Au3Sn2Bi2 in C2/m | r2SCAN+rVV10 (remark: metallic, and in good metals electrons carry most of the heat) | K/G: 3.64 | longitudinal acoustic velocity: 2.87 km s⁻¹ | transverse speed of sound: 1.29 km s⁻¹ | Debye-averaged speed of sound: 1.45 km s⁻¹ | characteristic Debye temperature Θ: 147 K | minimum lattice thermal conductivity: 0.35 W/m·K
HfTaN2 in Pbcm | r²SCAN (remark: metallic, and in good metals electrons carry most of the heat) | K/G: 1.68 | longitudinal acoustic velocity: 6.20 km s⁻¹ | transverse speed of sound: 3.57 km s⁻¹ | Debye-averaged speed of sound: 3.97 km s⁻¹ | characteristic Debye temperature Θ: 530 K | minimum lattice thermal conductivity: 1.5 W/m·K
Ti$_{2}$FeIr in #225 | r²SCAN (remark: metallic, and in good metals electrons carry most of the heat) | K/G: 2.26 | longitudinal acoustic velocity: 5.52 km s⁻¹ | transverse speed of sound: 2.91 km s⁻¹ | Debye-averaged speed of sound: 3.26 km s⁻¹ | characteristic Debye temperature Θ: 400 K | minimum lattice thermal conductivity: 1.1 W/m·K
Fe21O23 in P1 | r2SCAN+U | K/G: 2.47 | longitudinal acoustic velocity: 6.68 km s⁻¹ | transverse speed of sound: 3.42 km s⁻¹ | Debye-averaged speed of sound: 3.84 km s⁻¹ | characteristic Debye temperature Θ: 522 K | minimum lattice thermal conductivity: 1.6 W/m·K
BaMg$_{2}$Rh in #63 | r²SCAN (remark: metallic, and in good metals electrons carry most of the heat) | K/G: 1.81 | longitudinal acoustic velocity: 3.67 km s⁻¹ | transverse speed of sound: 2.07 km s⁻¹ | Debye-averaged speed of sound: 2.30 km s⁻¹ | characteristic Debye temperature Θ: 230 K | minimum lattice thermal conductivity: 0.49 W/m·K
BiCuOS in #129 | r²SCAN | K/G: 2.56 | longitudinal acoustic velocity: 4.18 km s⁻¹ | transverse speed of sound: 2.12 km s⁻¹ | Debye-averaged speed of sound: 2.38 km s⁻¹ | characteristic Debye temperature Θ: 280 K | minimum lattice thermal conductivity: 0.74 W/m·K
CuMg2V2O8 in P21/c | r²SCAN | K/G: 1.98 | longitudinal acoustic velocity: 7.01 km s⁻¹ | transverse speed of sound: 3.86 km s⁻¹ | Debye-averaged speed of sound: 4.30 km s⁻¹ | characteristic Debye temperature Θ: 575 K | minimum lattice thermal conductivity: 1.7 W/m·K
CaMgOS in Pca21 | r²SCAN | K/G: 1.79 | longitudinal acoustic velocity: 7.15 km s⁻¹ | transverse speed of sound: 4.04 km s⁻¹ | Debye-averaged speed of sound: 4.50 km s⁻¹ | characteristic Debye temperature Θ: 511 K | minimum lattice thermal conductivity: 1.2 W/m·K
Sc$_{2}$Ru$_{4}$GaAl in #123 | r²SCAN (remark: metallic, and in good metals electrons carry most of the heat) | K/G: 2.45 | longitudinal acoustic velocity: 5.80 km s⁻¹ | transverse speed of sound: 2.98 km s⁻¹ | Debye-averaged speed of sound: 3.34 km s⁻¹ | characteristic Debye temperature Θ: 405 K | minimum lattice thermal conductivity: 1.1 W/m·K
SrNi6Ge4 in P-6m2 | r²SCAN (remark: metallic, and in good metals electrons carry most of the heat) | K/G: 2.56 | longitudinal acoustic velocity: 5.26 km s⁻¹ | transverse speed of sound: 2.67 km s⁻¹ | Debye-averaged speed of sound: 2.99 km s⁻¹ | characteristic Debye temperature Θ: 370 K | minimum lattice thermal conductivity: 1.0 W/m·K
CaBi$_{2}$Ta$_{2}$O$_{9}$ in #12 | r²SCAN | K/G: 1.56 | longitudinal acoustic velocity: 4.34 km s⁻¹ | transverse speed of sound: 2.55 km s⁻¹ | Debye-averaged speed of sound: 2.83 km s⁻¹ | characteristic Debye temperature Θ: 351 K | minimum lattice thermal conductivity: 0.92 W/m·K
Ca6PdIn5 in Immm | r²SCAN (remark: metallic, and in good metals electrons carry most of the heat) | K/G: 2.08 | longitudinal acoustic velocity: 3.77 km s⁻¹ | transverse speed of sound: 2.04 km s⁻¹ | Debye-averaged speed of sound: 2.28 km s⁻¹ | characteristic Debye temperature Θ: 226 K | minimum lattice thermal conductivity: 0.48 W/m·K